Simulation summary

Task: estimate the HSE06 result for interstitial H near the interface of orthorhombic HfO2(100) on amorphous Al2O3 (6.3 Å into the orthorhombic HfO2 from interface 2, bonded to 1 O at charge +1, bonded to 2 Hf at charge -1, Fermi level at the VBM of orthorhombic HfO2, against H2 molecules) (remark: one site in one model; its depth differs with its charge; not checked against measurements).
Answer: formation energy (q = +1) -2.82 eV